Calculated properties

H_i near the o-Hf$_{0.5}$Zr$_{0.5}$O$_2$(100)/a-SiO$_2$ interface (1.8 Å into the amorphous SiO2 from interface 1, bonded to 1 O at charge +1, bonded to 1 Si at charge -1) was studied in HSE06 hybrid DFT (remark: one site in one model; a metastable level; the H stays a proton, with its electrons on the stack's own atoms; this method missed its lab check; includes rebonding), where its vertical level for charge 0 → -1 above the VBM of orthorhombic Hf$_{0.5}$Zr$_{0.5}$O$_2$ equals 5.78 eV, its Franck-Condon shift in the final state of the 0 → -1 charge transition equals 3.44 eV and its configuration-coordinate difference ΔQ between the 0 and -1 charge states equals 9.5 amu^½ Å.